Relaxed structures from a DFT study of the ligand transfer F* + Ga(NMe2)3 → NMe2* + GaF(NMe2)2, which hands NMe2 to a top Zr atom (originally bonded to 6 F) on β-ZrF4(100)

They can include metastable forms and reference structures, such as a clean host or a free molecule. Learned potentials proposed many of the starting structures, and made any amorphous part.

A slab (C6F128GaH18N3Zr32), relaxed in r2SCAN+rVV10 with the first 54 atoms held:
188
Lattice="12.5928 0 0 3.1541 12.1914 0 0 0 30" pbc="T T F"
F 8.293 0.229 6.013
F 3.203 1.425 6
F 3.574 6.325 6.014
F 11.076 7.521 6
F 10.513 4.226 6.604
F 6.764 6.041 6.618
F 5.794 10.322 6.604
F 14.638 12.137 6.617
F 1.495 4.386 6.896
F 9.369 10.482 6.896
F 5.878 0.895 7.079
F 13.751 6.991 7.079
F 4.005 3.724 7.285
F 11.879 9.819 7.285
Zr 4.113 1.719 7.613
Zr 2.83 5.574 7.57
Zr 11.987 7.815 7.613
Zr 10.704 11.67 7.57
F 10.845 2.102 8.087
F 6.126 8.197 8.088
F 8.74 5.354 8.188
F 4.021 11.45 8.188
F 11.486 5.972 8.32
F 6.767 12.068 8.32
F 4.787 5.819 8.4
F 12.66 11.915 8.4
Zr 11.532 0.152 8.48
Zr 10.416 4.125 8.471
Zr 6.812 6.248 8.48
Zr 5.697 10.221 8.471
F 7.436 0.999 9.049
F 2.662 2.151 9
F 2.717 7.094 9.049
F 10.536 8.247 9.001
F 0.376 1.393 9.327
F 5.309 2.244 9.284
F 8.855 3.015 9.265
F 12.305 3.808 9.312
F 6.688 4.335 9.289
F 8.249 7.488 9.327
F 13.182 8.34 9.285
F 4.135 9.111 9.265
F 7.586 9.904 9.312
F 14.561 10.431 9.289
F 2.225 4.56 9.396
F 10.1 10.656 9.396
F 10.72 0.757 10.428
Zr 7.088 2.545 10.386
Zr 1.327 2.974 10.4
F 10.132 5.055 10.414
F 6.001 6.853 10.428
Zr 2.369 8.641 10.386
Zr 9.201 9.069 10.4
F 5.413 11.15 10.414
F 14.094 7.037 11.43
F 9.709 7.281 11.443
F 3.312 10.161 11.438
F 6.192 0.964 11.451
F 1.835 1.201 11.458
F 8.635 1.632 11.491
F 3.109 3.352 11.476
F 8.031 4.043 11.469
F 3.92 7.744 11.493
F 10.945 9.434 11.52
F 8.654 10.753 11.521
F 12.279 2.461 11.568
F 5.623 3.469 11.56
F 13.407 4.633 11.558
F 7.57 8.553 11.564
F 13.5 9.572 11.564
Zr 9.385 5.391 12.347
Zr 4.658 11.483 12.34
F 12.206 0.1 12.358
Zr 10.602 1.459 12.362
F 10.283 3.478 12.391
F 7.499 6.185 12.352
Zr 5.89 7.561 12.367
F 5.582 9.585 12.372
F 5.097 5.681 12.762
F 11.391 5.669 12.775
F 6.66 11.786 12.799
F 12.96 11.779 12.754
F 2.699 5.198 13.149
F 12.454 7.875 13.09
F 10.555 11.256 13.127
F 4.607 1.789 13.221
Zr 4.296 3.814 13.165
Zr 13.406 6.012 13.153
Zr 12.175 9.912 13.199
Zr 8.68 12.066 13.151
F 1.465 0.635 13.984
F 6.922 1.24 13.956
F 9.301 1.775 13.99
F 2.589 2.854 13.953
F 8.629 4.334 14.039
F 9.397 6.766 13.959
F 2.172 7.384 13.973
F 4.589 7.89 13.978
F 8.389 10.093 13.994
F 3.874 10.401 13.963
F 11.801 1.859 14.09
F 6.245 3.656 14.054
F 13.057 4.099 14.069
F 7.088 7.929 14.065
F 14.039 9.722 14.105
F 10.602 8.938 14.158
F 4.925 0.117 15.107
Zr 0.965 2.337 15.11
Zr 7.805 2.704 15.104
F 4.163 4.528 15.118
F 12.72 6.37 15.096
F 12.012 10.796 15.138
Zr 8.829 8.393 15.16
Zr 3.133 8.831 15.154
F 2.667 1.501 16.111
F 6.003 2.188 16.149
F 9.59 3.161 16.112
F 4.868 9.33 16.13
F 8.078 6.696 16.196
F 3.53 6.982 16.15
F 8.213 0.96 16.269
F 1.89 3.884 16.253
F 10.441 7.565 16.306
F 14.006 8.334 16.305
F 9.691 10.028 16.278
F 15.244 10.492 16.294
F 0.31 0.733 16.354
F 12.158 3.098 16.431
F 7.391 9.065 16.418
F 7.381 4.145 16.561
Zr 4.465 1.088 17.017
Zr 12.385 7.253 17.04
F 6.692 11.445 17.049
Zr 3.343 5.12 17.053
F 11.486 5.391 17.149
Zr 11.154 11.227 17.069
F 5.395 5.627 17.203
F 11.951 9.301 17.313
F 4.094 3.18 17.396
F 14.087 6.05 17.411
F 13.208 11.695 17.368
F 6.186 0.014 17.502
Zr 10.673 3.587 17.897
Zr 7.309 5.708 17.892
Zr 15.166 11.846 17.881
Zr 6.011 9.632 18.038
F 4.532 11.224 18.127
F 11.365 1.57 18.22
F 9.265 5.248 18.207
F 6.929 7.576 18.444
F 4.511 8.406 18.4
F 9.135 2.758 18.704
F 14.898 10.005 18.825
F 4.086 1.062 18.881
F 3.442 5.223 18.932
F 12.23 7.247 18.92
F 7.689 9.951 18.935
F 11.242 11.217 18.96
F 11.7 3.937 19.463
F 6.861 4.951 19.563
H 1.556 1.006 19.787
N 15.515 12.091 20.074
H 12.739 1.973 20.26
N 5.386 9.889 20.321
C 0.662 1.023 20.412
Ga 3.473 10.2 20.425
H 13.476 11.544 20.382
H 6.139 11.876 20.449
H 10.656 1.093 20.507
H 13.398 9.078 20.456
H 5.095 7.795 20.583
C 11.043 0.097 20.73
H 6.763 8.37 20.826
C 5.707 8.598 20.988
C 6.157 10.948 21.013
H 7.199 10.638 21.093
H 0.981 0.975 21.457
C 13.734 8.87 21.47
H 13.652 7.785 21.617
N 2.5 9.325 21.683
H 14.287 12.174 21.814
H 5.772 11.13 22.024
H 5.542 8.662 22.066
H 13.036 9.354 22.169
C 2.985 9.036 23.012
H 3.093 7.956 23.192
H 3.953 9.505 23.198
H 14.884 9.424 23.774

A slab (C2F127H6NZr32), relaxed in r2SCAN+rVV10 with the first 54 atoms held:
168
Lattice="12.5928 0 0 3.1541 12.1914 0 0 0 30" pbc="T T F"
F 8.293 0.229 6.013
F 3.203 1.425 6
F 3.574 6.325 6.014
F 11.076 7.521 6
F 10.513 4.226 6.604
F 6.764 6.041 6.618
F 5.794 10.322 6.604
F 14.638 12.137 6.618
F 1.495 4.386 6.896
F 9.369 10.482 6.896
F 5.878 0.895 7.079
F 13.751 6.991 7.079
F 4.005 3.724 7.285
F 11.879 9.819 7.285
Zr 4.113 1.719 7.613
Zr 2.83 5.574 7.57
Zr 11.987 7.815 7.613
Zr 10.704 11.67 7.57
F 10.845 2.102 8.087
F 6.126 8.197 8.088
F 8.74 5.354 8.188
F 4.021 11.45 8.188
F 11.486 5.972 8.32
F 6.767 12.068 8.32
F 4.787 5.819 8.4
F 12.66 11.915 8.4
Zr 11.532 0.152 8.48
Zr 10.416 4.125 8.471
Zr 6.812 6.248 8.48
Zr 5.697 10.221 8.471
F 7.436 0.999 9.049
F 2.662 2.151 9
F 2.717 7.094 9.049
F 10.536 8.247 9.001
F 0.376 1.393 9.327
F 5.309 2.244 9.284
F 8.855 3.015 9.265
F 12.305 3.808 9.312
F 6.688 4.335 9.289
F 8.249 7.488 9.327
F 13.182 8.34 9.285
F 4.135 9.111 9.265
F 7.586 9.904 9.312
F 14.561 10.431 9.289
F 2.225 4.56 9.396
F 10.1 10.656 9.396
F 10.72 0.757 10.428
Zr 7.088 2.545 10.386
Zr 1.327 2.974 10.4
F 10.132 5.055 10.414
F 6.001 6.853 10.428
Zr 2.369 8.641 10.386
Zr 9.201 9.069 10.4
F 5.413 11.15 10.414
F 6.201 0.954 11.434
F 1.83 1.19 11.447
F 14.087 7.051 11.442
F 9.705 7.289 11.445
F 8.638 1.644 11.493
F 3.096 3.335 11.49
F 8.028 4.056 11.46
F 13.388 4.643 11.538
F 3.923 7.739 11.489
F 10.958 9.438 11.511
F 3.312 10.147 11.464
F 8.674 10.742 11.534
F 12.281 2.46 11.563
F 5.624 3.472 11.561
F 7.56 8.558 11.564
F 13.497 9.576 11.557
Zr 9.381 5.393 12.34
Zr 4.663 11.485 12.347
F 12.211 0.093 12.364
Zr 10.609 1.465 12.366
F 10.289 3.488 12.386
F 7.494 6.196 12.361
Zr 5.885 7.56 12.367
F 5.571 9.584 12.396
F 5.094 5.686 12.751
F 11.385 5.686 12.764
F 6.673 11.779 12.779
F 12.962 11.783 12.753
F 2.693 5.183 13.105
F 12.482 7.884 13.142
F 10.561 11.267 13.147
F 4.605 1.788 13.175
Zr 4.297 3.819 13.173
Zr 13.398 5.985 13.154
Zr 12.179 9.913 13.183
Zr 8.688 12.086 13.151
F 6.927 1.285 13.926
F 1.51 0.655 13.957
F 9.318 1.798 13.989
F 2.654 2.855 14.038
F 13.089 4.062 14.045
F 8.616 4.342 14.02
F 9.381 6.765 13.96
F 2.178 7.336 13.994
F 4.568 7.883 13.981
F 8.365 10.118 14.012
F 3.898 10.428 14.034
F 11.816 1.862 14.072
F 6.213 3.668 14.079
F 7.075 7.948 14.085
F 10.567 8.935 14.095
F 14.095 9.739 14.076
F 4.936 0.165 15.098
Zr 0.976 2.303 15.141
Zr 7.82 2.728 15.113
F 4.142 4.63 15.106
F 12.691 6.29 15.086
Zr 8.839 8.41 15.135
Zr 3.097 8.816 15.134
F 12.052 10.736 15.114
F 9.567 3.205 16.133
F 4.866 9.256 16.14
F 8.232 0.948 16.198
F 2.671 1.464 16.18
F 6.058 2.201 16.183
F 8.088 6.752 16.225
F 3.499 7.048 16.235
F 13.911 8.285 16.205
F 9.729 10.029 16.246
F 0.287 0.705 16.253
F 1.878 3.862 16.285
F 10.439 7.567 16.266
F 12.134 3.066 16.44
F 7.343 4.223 16.514
F 7.438 9.121 16.474
F 15.232 10.296 16.54
Zr 4.511 1.124 17.043
Zr 12.346 7.204 17.026
Zr 11.205 11.236 17.047
Zr 3.329 5.129 17.051
F 6.818 11.44 17.104
F 11.427 5.364 17.163
F 5.378 5.697 17.203
F 11.95 9.288 17.303
F 13.246 11.761 17.268
F 4.126 3.216 17.353
F 14.06 6.035 17.398
F 6.236 0.002 17.475
Zr 7.292 5.737 17.899
Zr 5.992 9.662 17.947
Zr 15.183 11.817 17.948
Zr 10.712 3.501 17.954
F 4.597 11.294 18.136
F 9.193 5.109 18.239
F 11.694 1.596 18.438
F 6.898 7.647 18.427
F 9.224 2.499 18.62
F 4.488 8.74 18.704
F 4.241 1.126 18.903
F 3.432 5.227 18.924
F 12.235 7.256 18.906
F 11.303 11.22 18.928
H 13.594 9.574 19.031
F 11.566 4.073 19.537
F 6.775 4.953 19.527
F 6.931 10.15 19.51
N 14.901 11.06 19.749
C 14.113 9.853 19.951
H 14.755 9.018 20.249
H 0.479 0.199 20.696
H 13.344 10.014 20.713
C 3.064 11.481 20.912
H 3.771 10.702 21.219
H 14.988 11.7 21.751
